Computed values

Task: estimate the r2SCAN+rVV10 result for I4/mcm W2B(101) on Cmc21 Si2N2O(100).
Answer: shortest nearest-neighbour distance across the interface 2.01 angstrom